First-principles data

Ge5N8Si (Pm, #6), +1.5% uniaxial deformation along [001], cell otherwise fixed / HSE06@PBE / computed E_g^dir: 3.811 eV